We ran rev-vdW-DF2 with spin-orbit coupling on a GaSe multilayer of 4 layers with stacking sequence AbbA, BccB, CbbC, BccB (stacking notation starts at the bottom, capitals mark anions) (remark: not checked against measurements) and found that its average electrostatic potential at the atoms of layer 2 relative to those of layer 1 (layers numbered from the bottom) is -13.7 mV, its average electrostatic potential at the atoms of layer 3 relative to those of layer 2 (layers numbered from the bottom) is -0.3 mV and its average electrostatic potential at the atoms of layer 4 relative to those of layer 3 (layers numbered from the bottom) is -11.5 mV.
When the reaction Hf(NH2)2* + F* + NH3(g) → Hf(NH2)3* + HF(g) at a top Hf atom (originally bonded to 6 F; already out on the surface, 6.3 Å from its lattice site) on fluorinated (1̄11) surface of monoclinic HfO₂ with 18.3 F atoms per nm² (after surface restructuring, in a cell of 1.31 nm²) is calculated with r2SCAN+rVV10 (remark: not checked against measurements; the surface has many rebuilt forms, and lower ones may exist; the surface is metastable, as it has a lower form), the energy change on ligand uptake is 0.70 eV.
When a surface Si atom (bonded to 4 O, and to C of the adsorbate; 0.9 Å below the adsorbate-free surface's top heavy atom) beside intact adsorbed CH2 on hydroxylated α-quartz SiO₂(0001) (9.7 geminal OH/nm²) (surface coverage 0.70 nm⁻²) is calculated with PBEsol ΔSCF on r2SCAN+rVV10 geometries (remark: its lab check passed, but had no case like this; at best metastable, as a reacted form is lower), the EB(Si 2p3/2) (adsorbate-free surface E_vac = 0, calibrated to one experimental line) is 107.78 eV and the silicon 2p3/2 core-electron binding energy shift (ΔCEBE) from the same level in the substrate is -0.66 eV.
When the reaction Sn(tfac)3* + F* + Htfac(g) → Sn(tfac)4* + HF(g) (tfac = trifluoroacetylacetonate) at a top Sn atom (originally bonded to 6 F) on SnF₄(001) surface (lateral cell area of 1.65 nm²) is calculated with HSE06-D3(BJ)//r2SCAN+rVV10 (remark: not checked against measurements; a state is an ion pair, not a neutral adsorbed molecule; a state may be metastable; crowded by its periodic images), the energy change on ligand uptake is -0.07 eV.
We ran DD-PBE0 on HSE06 geometries on vanadium (V, which isn't a vacancy) on Si's site next to interstitial C in 4H-SiC [P63mc] (4H polytype, charge +1, spin 1, on the quasi-cubic site of Si, about C3v symmetry, nucleus: Si with 4 C at 1.86 to 1.92 Å, 3.93 Å from the atom with the most spin, mean of 3 alike) (remark: the ground state is unsure) and found that its Voronoi spin population of the atom is 0.022 electrons.
We ran binary-encounter-Bethe (BEB) theory on G0W0 levels//ωB97X-D3(BJ) on gaseous HfO (name: hafnium monoxide) (remark: not checked against measurements) and found that its total ionization cross section at an incident electron energy of 50 eV is 7.14 Å², its total ionization cross section at an incident electron energy of 70 eV is 7.20 Å², its total ionization cross section at an incident electron energy of 100 eV is 6.84 Å², its total ionization cross section at an incident electron energy of 200 eV is 5.35 Å², its total ionization cross section at an incident electron energy of 500 eV is 3.14 Å² and its total ionization cross section at an incident electron energy of 1000 eV is 1.91 Å².
We ran r2SCAN+rVV10 on WF₆ adsorbed on the clean ZrN(100) surface (coverage 0.73 × 10¹⁴ cm⁻², molecular state) and found that its min. d(F–Zr), adsorbate F to surface Zr is 2.14 angstrom, its min. d(W–N), adsorbate W to surface N is 2.14 angstrom and its largest change in W-F bond length on adsorption is 0.259 angstrom.
We ran binary-encounter-Bethe (BEB) theory on G0W0 levels//ωB97X-D3(BJ) on gaseous Mo(CO)5(SMe2) (name: pentacarbonyl(dimethyl sulfide)molybdenum) (remark: not checked against measurements) and found that its maximum total electron-impact ionization cross section is 31.6 Å² and its electron energy at which the ionization cross section peaks is 80 eV.
We ran LAK on r2SCAN geometries on Si-substituted GaP (F-43m, 3.12% Si occupancy on the P site, 7.7×10²⁰ cm⁻³) (periodically repeated neutral dopants, lattice constants fixed at the undoped r2SCAN values, no SOC) (remark: not checked against measurements) and found that its Fermi energy measured down from the top of the valence band in the dopant-free host with as many holes and a uniform neutralizing background is 0.207 eV.
When cleavage through a sheet of Fe on Mo sites in the (100) plane of Mo [Im-3m] (2.52 Fe per nm² or 1 per 4 primitive cells of the plane, neutral cell, cut between atomic planes 1.58 Å apart) is calculated with r²SCAN (remark: this method missed its lab check; not fully relaxed; r2SCAN probably overstates the clean faces' magnetism), the change in relaxed cleavage energy per iron atom (energy of segregation from the crystal to the cleaved surface, negative means embrittlement) is -0.95 eV and the relaxed (W_sep − W_sep,pure)/W_sep,pure is -5.6 %.
We ran HSE on a Hᵢ-N_O pair in o-hafnia [#29] (charge -1, spin 1/2, on the O site with 3 Hf at a mean 2.10 Å, about C1 symmetry, nucleus: Hf with 6 O at 2.03 to 2.25 Å and 1 N at 2.17 Å, 3.53 Å from the atom with the most spin) (remark: hardly checked against measurements for such a metal; this charge is never the stable one; the electron may be partly the host's own; the orbital term is left out, and may be large; the isotropic part lacks core polarization) and found that its isotropic hyperfine coupling constant of ¹⁷⁷Hf is 17.1 MHz and its ¹⁷⁷Hf dipolar HFC A_dip (A∥ = A_iso + 2A_dip) is 0.40 MHz.
We ran rev-vdW-DF2 on gaseous La(C13H28N3)(C5H5)2 (C13H28N3 has SMILES CC(C)N=C([N-]C(C)C)N(C(C)C)C(C)C) (from the crystal with space group P21/c, Z = 4 per primitive cell, hypothetical packing taken from the Y analogue) and found that its total dipole moment is 3.27 D, its average length of the La–N bonds is 2.481 angstrom and its average length of the La–C bonds is 2.835 angstrom.
When an O atom (of a hydroxyl; neighbours Zn at 2.06 Å (which has 4 O), Zn at 2.14 Å (5 O), Ga at 2.15 Å (5 O); H at 0.970 Å; 0.97 Å from the defect) at interstitial H (charge +1; as a hydroxyl; nearest metals Zn at 2.5 Å, Zn at 2.5 Å, Ga at 2.7 Å, Zn at 2.9 Å and Zn at 3.3 Å) in amorphous Ga-Zn-O with Ga:Zn = 1:5 (broadening = 1 eV, energy calibrated to expt. ZnO peak) is calculated with r2SCAN with a full core hole (remark: such values missed their lab check; a learned potential made the glass), the O K-edge onset energy (σ = 0.25 Mb) is 533.11 eV, the O K-edge XAS centroid (528–548 eV) is 539.10 eV, the location of the 1st of 2 maxima in the O K-edge absorption cross-section is 535.6 eV and the absorption peak position E_peak at the O K edge (peak 2 of 2) is 540.6 eV.
When Sb_Mg in ordered Mg₀.₇₅Cd₀.₂₅Te [#215] (chemically ordered alloy) is calculated with HSE (remark: spin-orbit coupling matters here, and is left out; the host's gap may be too narrow), the trap level Et − Ev (+/0) is 1.73 eV, the trap depth Ec − Et (+/0) is 1.02 eV, the trap level Et − Ev (0/-) is 2.19 eV and the trap depth Ec − Et (0/-) is 0.56 eV.
When the aqueous equilibrium [Pt(C2H3N3)(H2O)3]²⁺ ⇌ [Pt(C2H3N3)(OH)(H2O)2]⁺ + H⁺ (ligand, in any protonation state: 1,2,4-triazole) is calculated with ωB97M-V/SMD//B3LYP-D4 with 12 explicit outer waters plus a DLPNO-CCSD(T) correction found without them (remark: the same calculation in ωB97M-V/SMD missed its lab check; the method's mean absolute error on like measurements is 1.9 log units), the pKa (25 °C) is 1.8.
We ran r2SCAN+rVV10//rev-vdW-DF2 on the reaction Si3H8* → SiH3SiH2* + SiH3* on Si-terminated CoSi2(111) precovered with 3.6 CO per nm² (1.12 nm² cell) (remark: not checked against measurements; an adsorbed state may be short-lived) and found that its energy of reaction with all species adsorbed separately is -1.21 eV.
When diffusion of interstitial nickel in N₅Ta₄ [#87] is calculated with r²SCAN, the net atomic charge of Ni from Bader analysis, lowest-energy state is 0.43 e, the μ(Ni) in the lowest-energy state is 0 μ_B, the relaxation volume Ω_rel of the lowest-energy state is 4.5 Å3 and the shortest Ni–N interatomic distance in the most stable configuration is 1.88 angstrom.
When a Fe_Ga-F_N pair in hexagonal gallium nitride (charge +2, spin 5/2, about Cs symmetry, nucleus: N with 1 Fe at 1.92 Å and 3 Ga at 1.95 to 1.97 Å, 1.92 Å from the atom with the most spin) is calculated with HSE, the nitrogen-14 hyperfine interaction tensor eigenvalue closest to zero is 3.63 MHz, the nitrogen-14 hyperfine interaction tensor eigenvalue with the middle absolute value is 3.71 MHz, the principal ¹⁴N hyperfine coupling constant of largest magnitude is 6.48 MHz and the core spin-polarisation contribution to the ¹⁴N Fermi contact term is -1.83 MHz.
We ran harmonic transition-state theory on r2SCAN+rVV10//rev-vdW-DF2 on the reaction Rh(C2H4)2(Cp)* + H* → Rh(C2H4)2* + CpH* on Rh(100) (remark: the same calculation in rev-vdW-DF2 missed its lab check on barriers; an adsorbate's ring lies on the surface, and has nearly left its metal; the path may rise further; the barrier may be far too high, as the path may not begin at the reactant's lowest pose; only an estimate, as no saddle converged) and found that its common logarithm of the rate constant of the forward reaction in s⁻¹ per site, at 200 °C and unit coverages is 1.2, its common logarithm of the rate constant of the forward reaction in s⁻¹ per site, at 300 °C and unit coverages is 3.1 and its common logarithm of the rate constant of the forward reaction in s⁻¹ per site, at 400 °C and unit coverages is 4.5.
When a Si dangling bond (backed by three Si, a model of the Pb1 centre) with added S near the interface of Si4O5N2 on Si(001) (1.1 Å into the Si from interface 2) is calculated with HSE (remark: one site in one model; the site was built around H, so may be tight; a lower structure may be missing; the passivant also bonds to other atoms; not checked against measurements), the passivation reaction energy (negative if exothermic) exchanging atoms with orthorhombic S8 (Fermi level at mid-gap of Si) is 0.29 eV and the reaction energy for defect + H₂S → passivated defect + H₂ (negative if exothermic), Fermi level at midgap of Si is 0.71 eV.
When the Ta-O pair (Ta on Al's site and interstitial O) in Al [Fm-3m] (108-site supercell) is calculated with RPBE on rescaled r2SCAN geometries (remark: not checked against measurements; the interaction reaches far, so further shells and periodic images may matter), the E_bind for the most energetically favourable geometry found (positive if bound) is 0.082 eV.
When Re_Al in ordered Sc₀.₁₂₅Al₀.₈₇₅N [#8] (ordered compound, not a random alloy, Wyckoff site 2a, 4 × N at d_avg = 1.91 Å) is calculated with r2SCAN with HSE06 band edges (remark: a charge may not be stable), the lowest stable charge state is -3 e.
When interstitial C near the interface of SiO₂ with the polar 4H-SiC faces, (0001) and (000-1) (2.1 Å into the amorphous SiO2 from interface 1, the Si face, (0001), of 4H-SiC against SiO2, bonded to 1 O at charge +2, bonded to 1 H + 1 O + 1 Si at charge -1) is calculated with r²SCAN (remark: one site in one model; a metastable level in HSE06; the defect moves or rebonds away from this site; the same calculation in HSE06 missed its lab check), the (+1/0) charge transition level above the VBM of 4H-SiC is 0.11 eV.
When interstitial Cr in NbN [P-6m2] is calculated with optB86b-vdW on r2SCAN geometries (remark: not checked against measurements), the solution energy of Cr relative to bulk Cr is 7.44 eV.
We ran r²SCAN on a Ga atom (neighbours O at 1.81, 1.82 and 1.90 Å; H at 1.62 Å; nearest metal Ga at 3.15 Å; 1.62 Å from the defect) at an O vacancy holding one H (charge +1; as H on metal; the missing O was bonded to 2 In and 1 Ga; nearest metals Ga at 1.7 Å, In at 2.1 Å, In at 2.3 Å, Ga at 3.4 Å and Ga at 3.5 Å) in amorphous In-Ga-O with In:Ga = 1:2 (remark: not checked against measurements; a learned potential made the glass; without the cell's charged background, about 0.2 eV higher per unit of positive charge; with the core hole its sign may differ) and found that its ΔEB(Ga 1s, initial state) with respect to the pristine-film Ga average is 0.47 eV and its initial-state Ga 1s core-level binding energy shift relative to the same atom in the defect-free structure is 0.83 eV.
When Sn_i in a-C:H with 36 at.% H (net charge 0, mean of the cells) is calculated with r2SCAN+rVV10 on r2SCAN geometries (remark: not checked against measurements; the glass is a bond-switching model; a lower path may be missing), the Em for migration 10 Å away from the lowest-energy site is 2.76 eV.
When 16-formula-unit rock-salt MgO supercell with 2 Li_Mg and 2 F_O (lowest arrangement found, stress-free, space group Fmmm) is calculated with HSE06 on r2SCAN+rVV10 geometries (remark: not checked against measurements), the calculated energy band gap is 6.58 eV.
We ran HISS on Bi_Ga in β-gallium(III) oxide [#12] (Ga site type: 6 × O at mean 2.00 Å, spin polarization 0 μB at q = +2 and 1 μB at q = +1) (remark: such values missed their lab check) and found that its energy released on relaxing charge state +2 from the equilibrium geometry of charge state +1 to its own is 1.36 eV, its electron–phonon coupling strength (Huang–Rhys factor) in charge state +2, from the geometry of charge state +1 is 26, its effective phonon energy ħΩ in charge state +2, along the +2/+1 configuration coordinate is 47 meV, its energy released on relaxing charge state +1 from the equilibrium geometry of charge state +2 to its own is 1.42 eV, its electron–phonon coupling strength (Huang–Rhys factor) in charge state +1, from the geometry of charge state +2 is 29 and its effective phonon energy ħΩ in charge state +1, along the +2/+1 configuration coordinate is 44 meV.
When a surface Ti atom (bonded to H and 8 Si, and to Se of the adsorbate; level with the adsorbate-free surface's top heavy atom) beside reacted H2Se (split into HSe (on Si and Ti) and H (on Si and Ti)) on TiSi₂(001) (Strukturbericht C54, clean surface) (surface coverage 0.64 nm⁻²) is calculated with PBEsol ΔSCF on r2SCAN+rVV10 geometries (remark: its lab check passed, but had no case like this; the thin slab distorts; the surface is metastable, as it has a lower form; its calibration, in a metal, may not carry over; other products may be lower), the Ti 2p3/2 core-level binding energy relative to EF (calibrated against one experimental peak) is 453.93 eV.
We ran harmonic transition-state theory on optB88-vdW//rev-vdW-DF2 on the splitting of surface-bound SiHCl₃ into adsorbed SiCl₃ and one hydrogen adatom on the silicon-terminated (101̄2) face of NbSi₂ precovered with 9.1 chlorine atoms per square nanometer (simulation cell of 1.53 nm² in the surface plane) (remark: the same calculation in rev-vdW-DF2 missed its lab check on clean surfaces' barriers; the surface itself rearranges; the layer rearranges into a lower form than its reference; an adsorbed state may be short-lived; the layer has a lower arrangement that the search missed; counts from the reactant's rearranged layer; the top may be too high, as its layer is in a higher form than the reactant's; the search may have missed a lower arrangement of the layer; may include a further rebuilding of the surface; may be too fast, as any rise to the separated fragments isn't counted) and found that its log10 of the forward rate constant in s⁻¹ at 200 °C is -7.2, its log10 of the forward rate constant in s⁻¹ at 300 °C is -3.8 and its log10 of the forward rate constant in s⁻¹ at 400 °C is -1.4.
We ran HSE on Sc_Al in Al₃N₄Y [#8] (ordered alloy, Wyckoff position 2a, coordinated by 4 N at an average distance of 1.95 Å, chemical potentials referenced to the elemental phases) (remark: a hybrid suits this metal reservoir poorly; not checked against measurements) and found that its defect formation energy at mid-gap is -1.05 eV, its favored charge state for the Fermi level at the gap center is 0.00 e and its defect formation energy of the 0 charge state for EF at the valence band edge is -1.05 eV.
We ran transition-state theory with Eckart tunneling on CCSD(T)//ωB97X-D3(BJ) on W(CO)₅ + H₂S → WH(SH)(CO)₅ (gas phase, oxidative addition) (remark: the same calculation in ωB97M-V missed its lab check on rates; overstated, as the saddle lies below the reactants; may be far slower at low pressure; its basis overbinds saddles with such heavy atoms, so the barrier is probably too low) and found that its log10 rate constant (cm3 molecule-1 s-1, 100 °C, high-P limit) is -9.6, its log10 rate constant (cm3 molecule-1 s-1, 200 °C, high-P limit) is -10.1, its log10 rate constant (cm3 molecule-1 s-1, 300 °C, high-P limit) is -10.5 and its log10 rate constant (cm3 molecule-1 s-1, 400 °C, high-P limit) is -10.7.